Simulation summary

TaVN (P4/nmm) by PBEsol → D(E) averaged from about 0.2 eV below to about 0.2 eV above E_F 0.430 states/eV per atom, modulus of rigidity (Hill average) 165.7 GPa, Young's modulus E in the Hill approximation 420.3 GPa, elastic stiffness constant C11 538.2 GPa, elastic stiffness constant C12 241.3 GPa, elastic stiffness constant C13 169.0 GPa
barium strontium titanium oxide (BaSrTi₂O₆) (Fm-3m) by WC → E_form -3.21 eV/atom
AlBN₆Sc₄ (P3m1), in the unit cell of Ga₄AlBN₆ by PBEsol → avg. NN distance r_NN 1.822 Å, average of the 4 shortest interatomic distances from the Sc site 1.951 Å
NbOBrI, sheet, +1.5% biaxial strain in its plane by LAK → calculated minimum direct band gap 1.458 eV
chromium nickel boride (CrNi₂B₃) (Amm2) by PBE (remark: doubtful: it includes the strain energy of another functional's geometry) → E_form -0.27 eV/atom
Tl-Mg compound Tl₃Mg (P6₃/mmc), under uniaxial strain of -3% in the [11-20] direction by LDA → energy relative to the unstrained structure 0.907 meV/atom, applied uniaxial stress (σ > 0 for tension) -0.424 GPa
Ni-Ag-Al compound NiAgAl₂ (R3m), (0001) plane strained biaxially by -1.5% by PBE → a 2.810 Å, unit-cell edge length c 25.92 Å, ρ 6.196 g/cc, avg. NN distance r_NN 2.602 Å, shortest bond length from Ni to its first coordination sphere 2.425 Å, longest Ni bond length in the first coordination shell 2.425 Å
ordered Zr₀.₅Hf₀.₅S₂ (P-4m2) by HSE06@PBE → calculated minimum direct band gap 1.923 eV
ordered Nb₀.₅Ta₀.₅ (Cmmm) by PBE (remark: doubtful) → ρ 12.49 g/cc
Mo₂SSe₇W₂ (P3m1), -1.5% biaxial (0001) strain at constant perpendicular cell length by PBE+D3(BJ) → orientationally averaged effective hole mass (harmonic average) 1.115 m_0, energy relative to the unstrained structure 7.034 meV/atom, ⟨σ_∥⟩ (tension positive) -3.835 GPa
O₅SbTa (Pmc2₁) by PBEsol (remark: doubtful: the gap is so narrow that the bands may be inverted) → orientationally averaged effective hole mass (harmonic average) 2.167 m_0
ordered HgS₀.₅Se₀.₅ (P3m1) by MACE-MPA-0 (machine-learned potential) → average volume per atom 29.1 Å3/atom